formula; case; theory; remark; barrier for the wall to step through the defect (easier direction) [eV]; barrier for the wall to step through the defect (harder direction) [eV]; highest overall climb for the wall to pass the defect (easier direction) [eV]; highest overall climb for the wall to pass the defect (harder direction) [eV]
La-doped 180° (010) domain wall (La on the Hf site) in the polar orthorhombic Pca2_1 phase of HfO2; tetragonal pattern kept, polar layers in register, -2% biaxial strain across the polar axis, charge -1, defect at (0, 0, 0) of the non-polar parent cell, one defect per 52 Å² of wall, wall moving with O staying in its cation tetrahedron; r2SCAN on r2SCAN+rVV10 geometries; "not checked against measurements; the wall slides freely from some places; uncorrected for its images' field, which can attract the wall"; 0.014; 0.697; 0.545; 0.890